Nb6AuIn (#200) | r2SCAN meta-GGA | density of states at the Fermi energy including spin-orbit interaction: 1.48 per eV per atom
LiAcSi (#194) | r2SCAN meta-GGA | density of states at the Fermi energy including spin-orbit interaction: 0.08 per eV per atom
CaSbTe2F (#129) | r2SCAN+rVV10 | density of states at the Fermi energy including spin-orbit interaction: 0.017 per eV per atom
Y3MgIr2PtZn2 (Amm2) | r2SCAN meta-GGA | density of states at the Fermi energy including spin-orbit interaction: 0.56 per eV per atom | SOC-corrected cohesive energy: 4.68 eV atom⁻¹
Ba2Sb3 (Immm) | r2SCAN+rVV10 | density of states at the Fermi energy including spin-orbit interaction: 0.42 per eV per atom
Zr3IrPt2Al3 (#189) | r2SCAN meta-GGA | density of states at the Fermi energy including spin-orbit interaction: 0.52 per eV per atom | SOC-corrected cohesive energy: 6.03 eV atom⁻¹
InGaSn (#107) | r2SCAN meta-GGA | density of states at the Fermi energy including spin-orbit interaction: 0.41 per eV per atom
RbV2TeO8 (#147) | r2SCAN meta-GGA | density of states at the Fermi energy including spin-orbit interaction: 0.34 per eV per atom
Ca2Ir4PtB4 (Fmmm) | r2SCAN meta-GGA | density of states at the Fermi energy including spin-orbit interaction: 0.08 per eV per atom | SOC-corrected cohesive energy: 6.13 eV atom⁻¹
LaPdAuAl2 (P4/nmm) | r2SCAN meta-GGA | density of states at the Fermi energy including spin-orbit interaction: 0.55 per eV per atom
ZrPtZn2 (#216) | r2SCAN meta-GGA | density of states at the Fermi energy including spin-orbit interaction: 0.40 per eV per atom | SOC-corrected cohesive energy: 4.07 eV atom⁻¹
KAm2Cl8 (P-1) | r2SCAN+rVV10 | density of states at the Fermi energy including spin-orbit interaction: 0.33 per eV per atom
Sr8CuAu2 (C2/m) | r2SCAN meta-GGA | density of states at the Fermi energy including spin-orbit interaction: 0.85 per eV per atom
Sr2AlSn2 (#72) | r2SCAN meta-GGA | density of states at the Fermi energy including spin-orbit interaction: 0.62 per eV per atom
Cu2MnTe4 (Imma) | r2SCAN meta-GGA | density of states at the Fermi energy including spin-orbit interaction: 0.63 per eV per atom
MnPt5Bi (#123) | r2SCAN meta-GGA | density of states at the Fermi energy including spin-orbit interaction: 0.47 per eV per atom